Within r2SCAN, Y3Rh3Zn in Cmcm is found to have a reflectance at 450 nm of 49 %, a reflectance at 550 nm of 49 %, a reflectance at 633 nm of 55 % and a reflectance at 650 nm of 56 %.

The 99Ru Mössbauer spectrum of La5Ru2Ir in I4/mcm was studied in r2SCAN, where its isomer shift (IS) at the Ru site relative to Ru metal equals 0.16 mm/s, its electric quadrupole interaction parameter eQV_zz for ruthenium equals -0.57 mm/s, its main component Vzz of the EFG tensor at Ru equals -7.31 ×10²¹ V/m² and its EFG asymmetry parameter η at the Ru site equals 0.23.